DFT results

Q: What does r2SCAN+rVV10 give for amorphous 53.8Al₂O₃-36.9MgO-9.2HfO₂ (mol%) (remark: a learned potential made the glass)?
A: The electronic contribution to the dielectric constant is 2.88 and the static relative permittivity is 9.27.